non-crystalline In–Ga–Zn oxide with [In]:[Ga]:[Zn] = 3:2:1, In atom (bonded to 5 O at 2.01 to 2.35 Å), pristine structure from quench run 4 | LAK on r²SCAN geometries (remark: such values missed their lab check, which had only other elements; a learned potential made the glass) | ¹¹⁵In nuclear quadrupole coupling constant (C_Q): 87 MHz
amorphous oxide of In and Zn in the atomic ratio 2:1, In atom (bonded to 5 O; 3.59 Å from the defect) at interstitial H (charge -1; as a hydroxyl; nearest metals Zn at 2.4 Å, In at 2.5 Å, Zn at 2.6 Å, In at 2.8 Å and In at 3.1 Å) | HSE06 on r²SCAN geometries (remark: such values missed their lab check, which had only other elements; a learned potential made the glass; metals trap two of the electrons, and in HSE06 such forms are almost never as stable as charge +1; includes a lasting rearrangement of the glass) | ¹¹⁵In nuclear quadrupole coupling constant (C_Q): -93 MHz
amorphous oxide of In and Ga in the atomic ratio 2:1, In atom (neighbours O at 2.06, 2.11, 2.17, 2.18, 2.36 and 2.39 Å; nearest metal Ga at 3.16 Å; 2.43 Å from the defect) at interstitial H (charge +1; as a hydroxyl; nearest metals In at 2.4 Å, In at 2.4 Å, In at 3.0 Å, Ga at 3.1 Å and Ga at 3.1 Å) | HSE06 on r²SCAN geometries (remark: such values missed their lab check, which had only other elements; a learned potential made the glass; the sign means little, as η is near 1) | ¹¹⁵In nuclear quadrupole coupling constant (C_Q): -309 MHz | asymmetry η_Q of the quadrupole coupling tensor: 0.98
non-crystalline In–Ga–Zn oxide with [In]:[Ga]:[Zn] = 3:1:1, In atom (bonded to 4 O and 1 H; to 5 O without the defect; 1.83 Å from the defect) at an O vacancy holding two H (charge 0; as two H on metals; the missing O was bonded to 4 In; nearest metals In at 2.1 Å, In at 2.2 Å, In at 2.4 Å, In at 2.6 Å and In at 3.8 Å) | HSE06 on r²SCAN geometries (remark: such values missed their lab check, which had only other elements; a learned potential made the glass; the structure isn't a minimum in HSE06) | ¹¹⁵In nuclear quadrupole coupling constant (C_Q): 255 MHz
non-crystalline In–Ga–Zn oxide with [In]:[Ga]:[Zn] = 10:1:1, In atom (bonded to 5 O; to 6 O without the defect; 3.99 Å from the defect) at an O vacancy (charge +2; the missing O was bonded to 4 In; nearest metals In at 2.3 Å, In at 2.5 Å, In at 2.5 Å, In at 3.1 Å and In at 3.6 Å) | HSE06 on r²SCAN geometries (remark: such values missed their lab check, which had only other elements; a learned potential made the glass) | ¹¹⁵In nuclear quadrupole coupling constant (C_Q): 328 MHz
amorphous-phase In2O3, In atom (bonded to 6 O; 3.51 Å from the defect) at an O vacancy (charge +2; the missing O was bonded to 4 In; nearest metals In at 2.1 Å, In at 2.3 Å, In at 2.6 Å, In at 2.7 Å and In at 3.3 Å) | HSE06 on r²SCAN geometries (remark: such values missed their lab check, which had only other elements; a learned potential made the glass) | ¹¹⁵In nuclear quadrupole coupling constant (C_Q): 151 MHz
amorphous In-Zn oxide (In:Zn = 5:1), In atom (bonded to 5 O and 1 H; to 6 O without the defect; 1.97 Å from the defect) at an O vacancy holding one H (charge -1; as H on metal; the missing O was bonded to 4 In; nearest metals In at 2.0 Å, In at 2.2 Å, In at 2.3 Å, In at 2.4 Å and Zn at 3.3 Å) | HSE06 on r²SCAN geometries (remark: such values missed their lab check, which had only other elements; a learned potential made the glass; it may ionize in a larger cell; metals trap two of the electrons, and in HSE06 such forms are almost never as stable as charge +1) | ¹¹⁵In nuclear quadrupole coupling constant (C_Q): -115 MHz
amorphous In-Ga oxide (In:Ga = 1:2), In atom (bonded to 6 O; 3.92 Å from the defect) at an O vacancy holding two H (charge 0; as two H on metals; the missing O was bonded to 2 Ga; nearest metals Ga at 1.7 Å, Ga at 1.9 Å, Ga at 2.6 Å, In at 3.4 Å and In at 3.5 Å) | HSE06 on r²SCAN geometries (remark: such values missed their lab check, which had only other elements; a learned potential made the glass; includes a lasting rearrangement of the glass) | ¹¹⁵In nuclear quadrupole coupling constant (C_Q): -285 MHz
amorphous oxide of In and Zn in the atomic ratio 1:2, In atom (bonded to 4 O; to 5 O without the defect; 2.75 Å from the defect) at an O vacancy holding two H (charge 0; as two H on metals; the missing O was bonded to 2 In and 2 Zn; nearest metals Zn at 1.9 Å, In at 2.4 Å, Zn at 2.6 Å, In at 2.8 Å and Zn at 3.0 Å) | r2SCAN (remark: such values missed their lab check, which had only other elements; a learned potential made the glass) | ¹¹⁵In nuclear quadrupole coupling constant (C_Q): -110 MHz | asymmetry η_Q of the quadrupole coupling tensor: 0.23
amorphous InGaZnO4 generated with a cooling rate of 3 K/ps, In atom (bonded to 5 O at 2.10 to 2.20 Å), pristine structure from quench run 6 | LAK on r²SCAN geometries (remark: such values missed their lab check, which had only other elements; a learned potential made the glass) | ¹¹⁵In nuclear quadrupole coupling constant (C_Q): 161 MHz